compound; space group; theory; result
SnOHI; No. 11; rev-vdW-DF2; mass density 4.83 g cm⁻³
Re₂VTi; No. 225; DFT-PBEsol; 300 K nanowire resistivity for a square cross section 8 nm on a side 16.8 micro-ohm cm